compound & space group & case & theory & remark & result \\
\hline
reaction MoOCl4(g) + 3/2 N2H4(g) → Mo(s) + 3/2 N2(g) + 4 HCl(g) + H2O(g) & - & - & CCSD(T) with measured sublimation enthalpies & - & heat of reaction at 298 K (ΔH) -2.38 eV \\
cubic scandium oxide & Ia-3 & H in an interstitial position, charge +1, C1 symmetry, local vibrational mode: the highest of 3, mainly a stretch of O-H & r2SCAN meta-GGA & - & kinetic energy distribution (KED) fraction for the H atom in the defect 0.94; fractional contribution to the kinetic energy of the mode from one oxygen atom located 1.00 Å from the defect hydrogen 0.06; angle between ⟨111⟩ and the displacement of the defect H atom 10 degrees \\
MgO (magnesium oxide) & - & H in an interstitial position, charge -1, Td symmetry, local vibrational mode: the only one, 3-fold degenerate & r2SCAN meta-GGA & - & harmonic frequency shift on replacing the defect's hydrogen with deuterium -487.8 1/cm; ν(H)/ν(D) (harmonic, H → D at the defect) 1.391 \\
Ti(OH)3-OTi(OH)3 + 2 HF reaction (aqueous, Ti-O cleavage, TiO2 cluster model) & - & 3 further explicit waters, etchant at 1 mol/L, its parts already together, a path on which the metal first binds the new group & ωB97M-V/C-PCM//B3LYP-D4 & this method missed its lab check; includes the metal's uptake of water; the metal may hold too few waters; forms with a further bridge, which can be much lower, were left out & Gibbs energy change ΔG for forming the prereaction complex from the separated reactants at 25 °C 0.1 kJ/mol; ΔG‡(TS1) vs. separated reactants (Ti–F formation, 25 °C) 15.1 kJ/mol; Gibbs free energy of the first intermediate (bond intact, new non-water ligand on the metal) relative to the separated reactants at 25 °C 7.6 kJ/mol; Gibbs free energy of TS2 (2 H transfers) relative to the separated reactants at 25 °C 11.0 kJ/mol; Gibbs free energy of the second intermediate (bond intact, new non-water ligand on the metal) relative to the separated reactants at 25 °C -17.8 kJ/mol; G(TS3) − G(separated reactants) at 25 °C for forming the Ti–F bond with 2 H transfers -4.5 kJ/mol \\
neutral Nb atom interacting with a neutral Cs atom in vacuum & - & lowest electronic state found, positive if the Cs end is positive & scalar-relativistic r2SCAN & - & electric dipole moment μ(r = 1.4 Å) 0.02 D; electric dipole moment μ(r = 1.5 Å) 0.07 D; electric dipole moment μ(r = 1.6 Å) 0.22 D; electric dipole moment μ(r = 1.8 Å) 0.83 D; electric dipole moment μ(r = 2 Å) 1.86 D; electric dipole moment μ(r = 2.2 Å) 5.84 D \\
alpha-aluminum fluoride & - & Ru in an interstitial position & HSE06 hybrid DFT & the guest may have taken a host atom's site & nearest-neighbor Ru-F distance (charge state +4) 1.85 Å; nearest-neighbor Ru-F distance (charge state +3) 1.93 Å \\
adatom of H on free-standing pentagonal monolayer PdS2 & - & - & HSE06 hybrid DFT & - & charge state with the lowest formation energy at midgap EF 0.00 e; highest stable charge state 1 e; lower end of the range of stable charges -1 e \\
2×1 Si0.25Ge0.75(001) with an adlayer of hydrogen everywhere but the reacting site & - & band of the symmetric Ge-H stretch of GeH3 bonded to Si (2 modes per cell) at the reacting site after the step Ge2H6(g) → GeH3* + GeH3* (at the two atoms of one dimer (bare Si and bare Si)), 2.5 nm² cell & rev-vdW-DF2 & not checked against measurements; the product may have lower forms & IR intensity per cell with the field normal to the surface 56 km/mol \\
N on O's site in amorphous InGaZnO4 of low density (5.53 g/cm³) & - & charge -1, as a nitride ion, with N bonded to Ga at 1.88 Å, Zn at 1.89 Å, In at 2.19 Å, In at 2.23 Å & r2SCAN meta-GGA & a learned potential made the glass & highest harmonic LVM wavenumber of the defect in a rigid host 732 1/cm; net charge on that N (Bader partitioning) -1.58 e \\
polycrystalline fcc Ag conductor line with an insulating liner 1 nm thick & - & trench twice as deep as wide, 295 K, diffuse walls, no grain boundaries & r2SCAN + a Boltzmann-Landauer line model & not checked against measurements; some of the line model's inputs missed their lab checks & line resistance (12 nm trench width) 330 Ω/μm \\
gaseous Sb(vinyl) & - & name: vinylantimony & PBE0-D3(BJ)//ωB97X-D3(BJ) & not checked against measurements & IE_v 7.88 eV; IP_ad 7.85 eV; vertical EA 1.11 eV; adiabatic EA 1.17 eV; vertical detachment energy of the anion 1.17 eV \\
CH3NH2* dissociation into CH3* and NH2* on the Hf/N-terminated HfN(100) surface & - & - & harmonic transition-state theory on r2SCAN+rVV10//rev-vdW-DF2 & the same calculation in rev-vdW-DF2 missed its lab check on barriers; the program warned about an electronic state & log₁₀ of the forward rate constant kf (s⁻¹) at 200 °C -0.1; log₁₀ of the forward rate constant kf (s⁻¹) at 300 °C 2.3; log₁₀ of the forward rate constant kf (s⁻¹) at 400 °C 4.0; log10 of the reverse rate constant in s⁻¹ at 300 °C, per site at unit coverages -11.5; log10 of the fraction of gas-phase collisions with the surface that lead to reaction at 300 °C -3.0 \\
CoMo2B2 & Immm & (100) top surface, current in that plane and perpendicular to [010], single crystal with fully diffuse surfaces & r2SCAN + a Boltzmann size-effect model & not checked against measurements; its bulk resistivity comes from a calculation that missed its lab check & ρ_film (5 nm, 295 K) 40.4 uOhm cm; ρ_film (10 nm, 295 K) 33.5 uOhm cm; ρ_film (20 nm, 295 K) 30.0 uOhm cm \\
indium zinc oxide (amorphous, 5 In per 1 Zn) & - & In atom (bonded to 4 O; 3.47 Å from the defect) at interstitial H (charge -1; as H on metal; nearest metals Zn at 1.6 Å, In at 1.9 Å, In at 2.9 Å, Zn at 3.1 Å and In at 3.5 Å) & HSE06 on r2SCAN geometries & such values missed their lab check, which had only other elements; a learned potential made the glass; usually not the lowest form at this charge; the sign means little, as η is near 1 & C_Q(¹¹⁵In) 344 MHz \\
Si dangling-bond center (•Si≡N3) with its Si replaced by Al near the interface between SiO2 and the underlying Si3N4 & - & 2.0 Å into the amorphous Si3N4 from interface 1 & r2SCAN meta-GGA & one site in one model; not checked against measurements & passivation reaction energy (negative if exothermic) exchanging atoms with fcc Al and Si (Fermi level at mid-gap of amorphous Si3N4) -0.81 eV \\
neutral Ca atom interacting with a neutral Co atom in vacuum & - & lowest electronic state found, spin-unrestricted & scalar-relativistic ωB97M-V & unlike r2SCAN's & excess of α over β electrons at an interatomic distance of 0.4 Å 1 \\
amorphous InGaZnO_x (In/Ga/Zn molar ratio 1/3/6) & - & O atom (neighbours Ga at 1.79 Å (which has 3 O), Zn at 1.91 Å (4 O), Zn at 1.94 Å (4 O); 3.23 Å from the defect) at an O vacancy (charge +1; the missing O was bonded to 1 Ga and 2 Zn; nearest metals Ga at 1.6 Å, Zn at 1.7 Å, Zn at 2.6 Å, Ga at 3.0 Å and Zn at 3.7 Å) & r2SCAN meta-GGA & not checked against measurements; a learned potential made the glass; this form is never the stable one in HSE06 & ¹⁷O isotropic hfcc -20.2 MHz; oxygen-17 principal hyperfine parameter A of smallest magnitude -6.3 MHz; ¹⁷O hyperfine coupling Ayy (intermediate-magnitude principal value) -7.0 MHz; largest-magnitude principal value of the ¹⁷O hyperfine tensor -47.2 MHz \\
aqueous cleavage of the B-O bond of [B(OH)3-OSiH3]⁻ (a cluster model of borosilicate glass) by HF with H3O⁺ & - & 3 further explicit waters, etchant at 1 mol/L, its parts already together, dissociative path & r2SCAN-D4/SMD//B3LYP-D4 & this method missed its lab check; the change with temperature is unreliable & log10 of the Eyring rate constant per bond (s⁻¹) at 80 °C and 1 M preassociated etchant 8.5 \\
gaseous Ir(O)H⁻ & - & anion of: hydridooxoiridium & ωB97M-V//ωB97X-D3(BJ) & - & ground-state spin multiplicity (2S + 1) 2 \\
quartz (silica) & P3221 & complex of a substitutional B impurity at the Si site and a substitutional N impurity at the O site, charge +1, C1 symmetry, local vibrational mode: the 2nd highest of 3 & PBEsol at r2SCAN's lattice & its lab check passed, but had no case like this; may lie within the host's longitudinal optical band & harmonic frequency ω 1275 1/cm \\
β-Si3N4(0001) terminated with 6.0 NH2 and 6.0 NH groups per nm² & - & reaction N-H* + ZrCl4 → N-ZrCl3* + HCl (first ligand exchange), 1.50 nm² cell & transition-state theory on ωB97M-V//r2SCAN+rVV10 & r2SCAN+rVV10 missed its lab check on barriers; a higher saddle may lie on the way; other bonds change too; the products lie above the transition state & common logarithm of the rate constant in s⁻¹ for the adsorbed reactant to cross the barrier at 100 °C 1.6; common logarithm of the rate constant in s⁻¹ for the adsorbed reactant to cross the barrier at 200 °C 4.0; common logarithm of the rate constant in s⁻¹ for the adsorbed reactant to cross the barrier at 300 °C 5.7; common logarithm of the rate constant in s⁻¹ for the adsorbed reactant to cross the barrier at 400 °C 6.8 \\
alpha-alumina & R-3c & complex of a substitutional C impurity at the Al site and an O interstitial, charge 0, spin 1/2, about C1 symmetry, nucleus: O with 1 C at 1.32 Å and 2 Al at 1.93 to 1.98 Å, 3.45 Å from the atom with the most spin & DD-PBE0 on HSE06 geometries & this charge is never the stable one; the sign means little, as η is near 1 & ¹⁷O CQ 8.20 MHz \\
solid Ga(dmae)2Cl & - & molecular crystal, space group Pna21, 4 formula units per primitive cell, an ordered model of a disordered crystal & rev-vdW-DF2 & this method missed its lab check on differences between like compounds; probably too high, as the crystal has no thermal expansion or disorder & S_gas − S_solid at 298 K and 1 bar 206 J/(mol K) \\
Pca2_1 Hf0.5Zr0.5O2:(La,Ga) with 3.12% La and 3.12% Ga on the cation sublattice and 1.56% charge-compensating V_O on the O sublattice & - & stress-free, one quasi-random Hf15Zr15LaGaO63 cell, single domain, axis 1 the long one and 3 along the polarization as counted from fluorite & HSE06 hybrid DFT & not checked against measurements & elastic stiffness coefficient c44 (Voigt notation) 91 GPa; elastic stiffness coefficient c55 (Voigt notation) 81 GPa; elastic stiffness coefficient c66 (Voigt notation) 113 GPa \\
gaseous W(CO)5 & - & - & ωB97X-D3(BJ) & - & dipole moment μ 3.02 D \\
neutral Si atom interacting with a neutral P atom in vacuum & - & lowest electronic state found, head-on collision, by centre-of-mass energy & scalar-relativistic PBE0 & not checked against measurements & distance of closest approach at 1000 eV 0.4053 Å; distance of closest approach at 3000 eV 0.2447 Å \\
GaAs (gallium arsenide) & - & substitutional B impurity at the As site, in its lowest form at each charge & HSE06 hybrid DFT & - & minimum principal component of the elastic dipole tensor for q = 0 (positive = expansive) -16.0 eV; middle principal value of the elastic dipole tensor Pij at q = 0 (positive = expands the crystal) -4.3 eV; P1 in the 0 charge state (elastic dipole principal values ordered P1 ≥ P2 ≥ P3, positive for dilatation of the crystal) -4.3 eV \\
tetragonal (P42/nmc) ZrO2 with Sc on 6.25% of the cation sites and compensating vacancies on 1.56% of the O sites & - & clamped to the polar phase's (111) plane at +1% biaxial strain, in its own lowest orientation, one quasi-random Zr30Sc2O63 cell & DFT (PBEsol) & the same calculation in r2SCAN+rVV10 missed its lab check & energy relative to the polar o-phase (Pca2_1) film 11.8 meV per formula unit \\
clean InP(001)-(2×4) in the mixed-dimer model & - & reaction In(CH3)3(g) → In(CH3)2* + CH3* (dissociative adsorption; In(CH3)2 goes to the P atom and CH3 to the In atom) at the two atoms of one dimer (bare In and bare P), 2.77 nm² cell & ωB97M-V//r2SCAN+rVV10 & r2SCAN+rVV10 missed its lab check on barriers & activation barrier relative to the adsorbed state 0.31 eV; relative energy of the transition state (zero = separated reactants) -0.61 eV; backward reaction barrier 0.77 eV \\
In and Lu co-doped wurtzite AlN (8.33% and 8.33% of cation sites, respectively) & - & stress-free, one quasi-random Al40In4Lu4N48 cell & DFT-LDA & - & open-circuit LA velocity along c, vL^D 8.73 km/s \\
Rh3Se8 & R-3 & r2SCAN structure & r2SCAN meta-GGA & - & ρλ along the a axis at constant λ 26.7 ×10⁻¹⁶ Ω m²; resistivity–mean free path product for transport along c, constant-λ approximation 142 ×10⁻¹⁶ Ω m²; resistivity × mean free path (constant MFP, based on direction-averaged conductivity) 36.7 ×10⁻¹⁶ Ω m² \\
reaction AlBrI2(a) → AlI2(a) + Br(a) on Al-terminated γ-TiAl(110) & - & - & harmonic transition-state theory on rev-vdW-DF2 & this method missed its lab check on barriers & log₁₀ of the forward rate constant kf (s⁻¹) at 200 °C 11.7; log₁₀ of the forward rate constant kf (s⁻¹) at 300 °C 11.9; log₁₀ of the forward rate constant kf (s⁻¹) at 400 °C 12.0; log10 of the reverse rate constant in s⁻¹ at 300 °C, per site at unit coverages 11.8; log10 of the fraction of gas-phase collisions with the surface that lead to reaction at 300 °C 0.0 \\